Compound & Symmetry & Case & Method & Remark & Result \\
\hline
third transition state in the aqueous oxidation of the Ge-Si bond of Ge(SiH3)2F-SiH3 (a cluster model of SiGe) by HO2⁻ & - & 3 further explicit waters, etchant at 1 mol/L, multistep oxidation; at this point: Ge-O forms and O-O breaks & ωB97M-V/SMD//B3LYP-D4 & - & intrinsic atomic orbital (IAO) charge on the Ge center 0.04 e; IAO charge q(Si) of the leaving atom 1.02 e; Wiberg bond order (WBO) of the forming germanium–oxygen bond 0.15 \\
gaseous C2H3Cl & - & name: chloroethylene & PBE0-D3(BJ)//ωB97X-D3(BJ) & not checked against measurements; not a one-electron transition, so may not be a spectrum's first strong band; the ion is at best metastable & vertical detachment energy (VDE) of the anion as a loosely bound fragment complex 3.64 eV \\
diamond (C) & - & Au_i center & hybrid DFT (HSE06) & a lower state may be missing; not converged with the cell's size; spin-orbit coupling matters here, and is left out; less sure for a partly filled d or f shell; a charge may not be stable; the host's gap may be too narrow; the guest may have taken a host atom's site; this method missed its lab check & trap level Et − Ev (+1/0) 3.03 eV; donor ionization energy (+1/0) 2.27 eV; acceptor ionization energy (0/-1) 3.11 eV; trap depth Ec − Et (0/-1) 2.18 eV \\
electron-attachment-induced CF3 loss from gas-phase Si(CF3)Cl2 giving SiCl2⁻ & - & - & PBE0-D3(BJ)//ωB97X-D3(BJ) & not checked against measurements & thermodynamic threshold energy at 0 K 0.44 eV \\
Ti(CH3)2Cp adsorbed on Si-terminated C49-TiSi2(021) (axes a < c < b) & - & - & rev-vdW-DF2 & - & shortest Ti–Si bond length between adsorbate and surface 2.57 angstrom; shortest C–Si bond length between adsorbate and surface 1.96 angstrom; length of the longest Ti-C bond within the adsorbed species 2.57 angstrom; C–C bond length in the adsorbate 1.42 angstrom \\
Ge & Fd-3m & C on Ge's site at the 30° Shockley partial, Burgers vector 1/6⟨112⟩, line along ⟨110⟩, glide plane (111), core structure: glide set, with its core atoms paired along the line, one defect per 16.1 Å of line & dielectric-dependent r2SCAN hybrid on r2SCAN geometries & the same calculation in r2SCAN missed its lab check in Si; an electronic state is unsure & binding energy to the dislocation in charge state 0 (positive = attractive) 0.58 eV \\
the gas-phase dissociative electron attachment e⁻ + GeCl3(NSi2H6) → GeCl3 + NSi2H6⁻ & - & - & PBE0-D3(BJ)//ωB97X-D3(BJ) & not checked against measurements & thermodynamic threshold energy at 0 K 0.82 eV \\
amorphous InGaZnO4 & - & O atom (bonded to 2 In and 1 Ga; 3.59 Å from the defect) at an O vacancy holding two H (charge 0; as two H on metals; the missing O was bonded to 2 In and 1 Zn; nearest metals In at 2.0 Å, In at 2.4 Å, Zn at 3.2 Å, Ga at 3.3 Å and Ga at 3.6 Å) & DFT (r2SCAN) & such values missed their lab check; a learned potential made the glass & ¹⁷O NMR quadrupolar coupling parameter C_Q 5.61 MHz; asymmetry parameter of the nuclear quadrupole interaction 0.83 \\
NH2/H-terminated AlN(10-10) (one NH2 on each top-layer Al, one H on each top-layer N) & - & surface N atom (bonded to 2 H and Al, and to Hf of the adsorbate; 0.1 Å above the adsorbate-free surface's top heavy atom) beside the adsorbed product of the step N-H* + HfCl4 → N-HfCl3* + HCl, coverage 1.08 × 10¹⁴ cm⁻² & r2SCAN on r2SCAN+rVV10 geometries & the product may have lower forms & ground-state Bader charge of N -1.59 e; q_Bader(N) with the core hole (hole charge included) -1.41 e \\
Co at the symmetric (20-21)[1-210] tilt GB in Ru (hcp) & - & occupying Ru lattice sites, 1.39 solutes per nm² & PBEsol + Landauer transport & the same calculation in r2SCAN missed its lab check on pure metals' clean boundaries; what a magnetic solute adds depends strongly on the functional; the functionals differ on the solute's moment; may not be converged; its magnetic state is unsure & RA of the spin-up channel alone 0.975 fΩ m²; specific resistance of the spin-down channel 0.975 fΩ m² \\
4-atom Sn nucleus on a Ti(0001) substrate & - & most stable of the structures adsorbed flat & DFT (PBEsol) & the program warned about an electronic state; the slab's magnetism may be an artefact & shortest Sn-Sn bond length in the cluster 2.95 angstrom; d_min to surface Ti 2.70 angstrom; μ_spin(cluster), Hirshfeld 0.0 Bohr magnetons; E_adh (vs. isolated cluster at its as-adsorbed geometry, positive if bound) 11.20 eV \\
(0001)-oriented wurtzite-type AlN between B-terminated TiB2(0001) electrodes at zero bias & - & 8 cation planes thick, AlB2-type TiB2 strained to fit the film, abrupt single-domain model, at the interface that the polarization points away from & r2SCAN+rVV10 & not checked against measurements & out-of-plane separation Δz between the film's outermost cations and the electrode's terminating plane 2.42 angstrom; interface-plane rumpling on the electrode side 0.49 angstrom; area-normalized Bader charge of the adjacent half-electrode 5.64 e/nm²; mean Bader charge q_Bader of the film's outermost N -2.29 e; maximum vertical offset Δz of the film's N from its outermost cations (positive toward the electrode) 0.58 angstrom \\
non-crystalline SiO2 with 4.1 surface OH groups per square nanometer & - & reaction O-H* + BuCN → O-(BuCN·H)* (BuCN = pentanenitrile), in-plane cell area 1.45 nm² & r2SCAN+rVV10 & this method missed its lab check on barriers; a lower path may exist; one patch of a glass that a learned potential made; the slab has a lower form & activation barrier from the adsorbed state 1.80 eV; TS energy relative to separated reactants 0.55 eV \\
Si(111), with one H on each top Si atom & - & etch step (*Si)SiHF2 + H2O(g) → *SiH + SiHF2(OH)(g) (H2O breaking the last Si-Si back bond), 1.15 nm² cell & r2SCAN+rVV10 & - & Si-O distance at the transition state (a bond that the reaction forms) 1.77 Å; Si-H distance at the transition state (a bond that the reaction forms) 2.03 Å; scissile O–H bond length in the transition structure 1.08 angstrom; TS bond distance of the Si–Si bond cleaved in the reaction 2.94 angstrom; TS imag. freq. (lower limit) 532 cm-1 \\
gaseous TaF5(NH3) & - & name: amminepentafluorotantalum & ωB97M-V without VV10//ωB97X-D3(BJ) & - & μ_tot 5.06 D \\
CCH2OH* on Ir(111) & - & - & rev-vdW-DF2 & this method missed its lab check & E_form (ref. CH4(g), H2O(g), H2(g)) 1.60 eV \\
interstitial C at the Σ5 (310)[001] symmetric tilt grain boundary in CsCl-type RuAl & - & 3.55 solute atoms per nm² & DFT (r2SCAN) & the solute changed the boundary's structure & d_min(C-Ru) 1.97 angstrom; d_min(C-Al) 2.29 angstrom; expansion normal to the boundary relative to the clean boundary 0.18 angstrom \\
TaCp(CO)3 adsorbed on Si-terminated TaSi2(10-12) & - & - & rev-vdW-DF2 & the surface itself rearranges & shortest Ta–Si bond length between adsorbate and surface 2.69 angstrom; d_min(Ta_ads-Ta_surf) 3.28 angstrom; shortest C–Ta bond length between adsorbate and surface 2.08 angstrom; shortest C–Si bond length between adsorbate and surface 2.14 angstrom; shortest O–Ta bond length between adsorbate and surface 2.13 angstrom; length of the longest Ta-C bond within the adsorbed species 2.66 angstrom \\
hexagonal GeO2 & - & V_Ge center, lowest-energy configuration for each charge state & DFT (r2SCAN) & not checked against measurements & trap level Et − Ev (0/-2) 2.51 eV \\
gaseous IrS2 & - & name: iridium disulfide & ωB97M-V//ωB97X-D3(BJ) & spin-contaminated & S 3p character of the orbital vacated on vertical ionization 52 %; Ir 5d character of the orbital vacated on vertical ionization 46 %; RMS radius of the orbital vacated by vertical ionization 1.7 angstrom \\
reaction [Ru(H2O)6]³⁺ ⇌ [Ru(OH)(H2O)5]²⁺ + H⁺ in aqueous solution & - & - & LC-ωPBE-D3(BJ)/SMD//B3LYP-D4 with no outer waters and a literature proton hydration energy & the same calculation in ωB97M-V/SMD missed its lab check; the method's mean absolute error on like measurements is 4.1 log units & −log Ka at 25 °C -3.9 \\
TaC & Fm-3m & dissolved Pt, rich limits set by the pure elements or spontaneous vacancies, ignoring other compounds & optB86b-vdW on r2SCAN geometries & not checked against measurements & activation energy for interstitial diffusion at equilibrium under Ta-rich conditions, referenced to the most stable site 7.97 eV; activation energy for interstitial diffusion at equilibrium under C-rich conditions, referenced to the most stable site 7.52 eV \\
exchange reaction IrF6(g) + SiH(CH3)3(g) → IrHF5(g) + SiF(CH3)3(g) & - & - & ωB97X-D3(BJ) & - & 298 K reaction entropy at 1 bar 33.3 J/(mol K); zero-point energy correction to the reaction enthalpy -2.1 kJ/mol \\
Ce-substituted Pbca HfO2 (antipolar orthorhombic), Ce/(all cations) = 6.25% & - & in-plane lattice fixed to the polar phase's (111) plane at +3% biaxial strain, most stable orientation of this phase, one Hf30Ce2O64 special quasirandom structure & r2SCAN+rVV10 & - & volume per cation 34.60 Å^3; mean biaxial stress (tension positive) 11.1 GPa \\